## Hf6Co5Cu (space group Immm)
r2SCAN results
formation enthalpy: -0.35 eV/atom

## C8H18N3OP (space group P-1)
r²SCAN+rVV10 results
energy separation between the two highest valence bands: 0.00 eV

## Co2GaGe (space group P4/mmm, #123)
r2SCAN results
CIELAB lightness L*: 74
CIELAB a* (+ red, − green): -1
b* value: -1
C* (CIELAB color): 1

## CuMnI4 (space group I-4, #82)
r²SCAN+U+rVV10 results
shortest Cu–I bond length: 2.57 Å
shortest Mn–I bond length: 2.70 Å

## Zr5NiSn3 (space group P63/mcm)
r2SCAN results
abs. cross section per particle volume (small sphere in water, 400–700 nm): 14 μm²/μm³
abs. cross section per particle volume (small sphere in water, 700–1350 nm): 6.3 μm²/μm³

## La6SbAs3P2 (space group C2/m)
r²SCAN+rVV10 results
solar absorptance at zero transmittance: 65 %
daylight transmittance of a 10 nm film: 47 %
spectral width of the hyperbolic regime: 0.00 eV
average interband ε₂ between 800 and 2500 nm: 9.7

## RuRh4In5 (space group P4/mmm, #123)
r2SCAN results
K0: 174 GPa

## DyMoO4Cl (space group C2/m)
r2SCAN results
elastic tensor component C11: 154 GPa
elastic tensor component C12: 44.0 GPa
elastic tensor component C13: 69.0 GPa
elastic tensor component C22: 166 GPa
elastic tensor component C23: 29.4 GPa
elastic tensor component C33: 131 GPa

## GdNiB5O10 (space group P21/c)
r²SCAN+U results
shortest B–O bond length: 1.34 Å
shortest Ni–O bond length: 2.03 Å
shortest Gd–O bond length: 2.27 Å

## La3ReO8 (space group Cmcm, #63)
r2SCAN results
number of electrons in occupied 5d states per La atom: 1.1
lanthanum 5d band centre (filled states only, valence band top at zero): -2.12 eV
number of electrons in occupied 4f states per La atom: 0.2
lanthanum 4f band centre (filled states only, valence band top at zero): -1.20 eV
number of electrons in occupied 5d states per Re atom: 3.8
rhenium 5d band centre (filled states only, valence band top at zero): -5.02 eV

## NbMnNi2 (space group P4/mmm, #123)
r2SCAN results
elastic tensor component C11: 233 GPa
elastic tensor component C12: 140 GPa
elastic tensor component C13: 138 GPa
elastic tensor component C33: 320 GPa
elastic tensor component C44: 127 GPa
elastic tensor component C66: 114 GPa

## CsLiLa2S4 (space group Cmcm, #63)
r²SCAN+rVV10 results
shortest Li–S bond length: 2.42 Å
shortest La–S bond length: 2.85 Å
shortest Cs–S bond length: 3.50 Å

## MgCu2Ga (space group Fm-3m, #225)
r2SCAN results
absorptive part of the interband relative permittivity at 3 eV: 19
absorptive part of the interband relative permittivity at 5 eV: 5.0

## Ti6MoCu (space group I4/mmm)
r2SCAN results
hydrostatic bulk modulus: 119 GPa

## La4TiN5 (space group I4)
r2SCAN results
average La Bader charge: 1.72 e
average Ti Bader charge: 1.93 e
average N Bader charge: -1.76 e

## RuRh2Ga4 (space group I4/mmm, #139)
r2SCAN results
mean Bader atomic volume of ruthenium: 17.6 Å3
mean Bader atomic volume of rhodium: 17.5 Å3
mean Bader atomic volume of gallium: 12.9 Å3

## C16H18N2S2 (space group P21/c)
r²SCAN+rVV10 results
average C Bader charge: 0.08 e
average H Bader charge: 0.04 e
average N Bader charge: -1.25 e
average S Bader charge: 0.28 e

## C16H15N3O2S (space group P-1, #2)
r²SCAN+rVV10 results
shortest C–H bond length: 1.08 Å
first-neighbor distance r(N–N): 1.30 Å
shortest C–N bond length: 1.34 Å
first-neighbor distance r(C–C): 1.38 Å
shortest O–S bond length: 1.44 Å

## Sr3LuFeO6 (space group R-3c, #167)
r²SCAN+U results
calculated lowest direct bandgap: 2.40 eV

## VMn6Ge (space group P4/mmm, #123)
r2SCAN results
formation enthalpy: -0.11 eV/atom

## dichloroquinacridone (space group P-1, #2)
r²SCAN+rVV10 results
electron DOS mass mde: 3.0 m_e
NC (300 K): 1.3e+20 per cm³
energy of the next conduction band above the lowest one: 1.12 eV
mh: 26 m_e
mdh*: 14 m_e
300 K effective density of valence-band states NV: 1.3e+21 per cm³

## TlCuHgBr4 (space group P21/m)
r²SCAN+rVV10 results
mercury 5d band centre (filled states only, valence band top at zero): -6.36 eV
number of electrons in occupied 4p states per Br atom: 5.5
bromine 4p band centre (filled states only, valence band top at zero): -2.30 eV

## LiCdNbO4 (space group Cmcm)
r2SCAN results
electron DOS mass mde: 0.84 m_e
NC (300 K): 1.9e+19 per cm³
energy of the next conduction band above the lowest one: 0.81 eV
mh: 2.0 m_e
mdh*: 3.8 m_e
300 K effective density of valence-band states NV: 1.8e+20 per cm³

## La2AlSi2 (space group Pbam)
r2SCAN results
absorptive part of the interband relative permittivity at 3 eV: 14
absorptive part of the interband relative permittivity at 5 eV: 8.4